Simulation summary

| Formula | System | Theory | Remark | Result |
|---|---|---|---|---|
| low quartz (silica) | Zn_{Si} center, charge -1, spin 1/2, about C2 symmetry, nucleus: Si with 4 O at 1.59 to 1.63 Å, 1.59 Å from the atom with the most spin, mean of 2 alike | HSE06 | - | net spin on the atom (in its Voronoi cell) 0.001 electrons; net s spin on the atom (in its PAW sphere) -0.001 electrons; net p spin on the atom (in its PAW sphere) -0.001 electrons; net d spin on the atom (in its PAW sphere) 0.002 electrons |
| β-silicon nitride | V_{N}-P_{Si} complex, charge -3, spin 1/2, on the N site with 3 Si at a mean 1.74 Å, about Cs symmetry, nucleus: P with 2 Si at 2.16 Å, part of the defect and with the most spin | r2SCAN on HSE06 geometries | its atoms moved far from the named sites | net spin on the atom (in its Voronoi cell) 0.534 electrons |